DFT results

compound; system; theory; d(Cl–Ca) of the new bond in the product [Å]
(111) CaF2 surface; ligand transfer F* + BCl3 → Cl* + BFCl2, which hands Cl to a top Ca atom (originally bonded to 7 F), 1.52 nm² surface cell; r2SCAN+rVV10; 2.81